Simulation summary

| formula | symmetry | functional | result |
|---|---|---|---|
| PtNiGeSi | Pm | GGA-PBE | formation energy from the elements -0.48 eV atom⁻¹ |
| In3Ga2Sb3As2 | Imm2 | PET-OMat-S (machine-learned potential) | bulk modulus B0 43 GPa |